Computed values

| Crystal | System | Theory | Remark | Infrared intensity (per cell, field normal to the surface) [km/mol] |
|---|---|---|---|---|
| α-cristobalite SiO2(101) with 4.9 single silanols per nm² | band of the O-H stretch of weakly hydrogen-bonded OH bonded to Si (the higher in wavenumber of 2 such; 2 modes per cell) at the reacting site before the step O-SiMe3* + Si2Cl6 → O-Si(SiCl3)Cl2* + SiMe3Cl (earlier: SiMe3(NMe2) binds at O-H and loses NMe2 as HNMe2; SiCl3 = trichlorosilyl), 1.6 nm² cell | rev-vdW-DF2 | not checked against measurements | 1.0 |